* Ba6SnO8 in Fm-3m, no. 225: PBEsol cell volume per atom 20.4 Å3/atom
* Fr2AsOF5 in I4mm, no. 107, at 3 GPa: r2SCAN (remark: doubtful) harmonic mean of the directional hole effective masses 2.014 m₀